BiTlNi₃S₂ (#166) was studied in r2SCAN meta-GGA (remark: the magnetic order is undecided), where its net moment equals 0.04 μB per atom.
Within r²SCAN+U+rVV10, WMn₂O₇ (#12) is found to have an energy of formation of -1.92 eV per atom.